Computed values

| Compound | System | Method | Remark | Result |
|---|---|---|---|---|
| gas-phase reaction WCl5 + Si(NH2)(OSiH3)3 → W(NH2)Cl4 + SiCl(OSiH3)3 | second reactant: a molecular model of an amino group on oxide; surface modeled: silicon oxynitride | r2SCAN-D4//ωB97X-D3(BJ) | not checked against measurements; strong spin-orbit coupling is left out | heat of reaction ΔH at 298 K -52.4 kJ mol⁻¹ |
| gas-phase reaction Ge(OtBu)4 + NH3 → Ge(NH2)(OtBu)3 + tBuOH | - | ωB97M(2)//PBE0-D3(BJ) | not checked against measurements | heat of reaction at 298 K (ΔH, negative if exothermic) 36.2 kJ mol⁻¹ |
| gas-phase reaction WF6 + SiH(NH2)3 → WHF5 + SiF(NH2)3 | second reactant: a molecular model of a hydride on nitride; surface modeled: silicon nitride | PBE0-D3(BJ)//ωB97X-D3(BJ) | not checked against measurements | heat of reaction ΔH at 298 K 7.5 kJ mol⁻¹ |
| gas-phase protolysis Ir(EtCp)(chd) + HCOOH → Ir(HCOO)(chd) + EtCpH | EtCpH: 1-ethylcyclopentadiene, chd: 1,3-cyclohexadiene | ωB97M-V//ωB97X-D3(BJ) | this method missed its lab check on transition metals' reaction enthalpies | heat of reaction ΔH at 298 K 125.4 kJ mol⁻¹; ΔG of reaction at 100 °C and 1 bar 116.8 kJ mol⁻¹; ΔG of reaction at 200 °C and 1 bar 114.5 kJ mol⁻¹; ΔG of reaction at 300 °C and 1 bar 112.3 kJ mol⁻¹; ΔG of reaction at 400 °C and 1 bar 110.1 kJ mol⁻¹ |
| gas-phase reaction AlHI2 → AlI2 + H | - | optB88-vdW//PBE0-D3(BJ) | not checked against measurements | ΔH_rxn at 298 K 320.9 kJ mol⁻¹ |
| gas-phase reaction CoCp2 + H2O → CoCp(OH) + CpH | - | ωB97M-V//PBE0-D3(BJ) | not checked against measurements; unsure, as CCSD(T) disagrees; a ground state's spin is unsure | heat of reaction at 298 K (ΔH, negative if exothermic) 90.8 kJ mol⁻¹; Gibbs free energy of reaction at 298 K and 1 bar 74 kJ mol⁻¹; Gibbs free energy of reaction at 500 K and 1 bar 62 kJ mol⁻¹; Gibbs free energy of reaction at 700 K and 1 bar 50 kJ mol⁻¹ |
| the gas-phase reaction Al(CH3CH(CH3)O)(N(CH3)2)2 → Al(N(CH3)2)2 + CH3CH(CH3)O | - | ωB97M(2)//PBE0-D3(BJ) | not checked against measurements | ΔH_rxn at 298 K 486.9 kJ mol⁻¹ |
| gas-phase reaction cyclo[CH(CH3)CH2CH2CH2CH2CH2] → cyclo[CH2CH2CH2CH2CH2CH] + CH3 | - | ωB97M-V//PBE0-D3(BJ) | - | ΔH_rxn at 298 K 373.7 kJ mol⁻¹ |